DFT results

crystal	space group	system	method	E_ord (MLIP energies, cells relaxed with the MLIP and not DFT) [meV atom⁻¹]
MgSb2Te4	R-3m	pair: Mg Sb	a learned potential, in random cells that it relaxed and DFT didn't	9
Al2SiTe	No. 122	pair: Si Te	a learned potential, in random cells that it relaxed and DFT didn't	74
Rh5Pt2	No. 12	pair: Pt Rh	a learned potential, in random cells that it relaxed and DFT didn't	7
AgAl3As2Te2	No. 115	pair: Ag Al	a learned potential, in random cells that it relaxed and DFT didn't	157
Li5GaGe2O8	No. 9	pair: Ga Li	a learned potential, in random cells that it relaxed and DFT didn't	49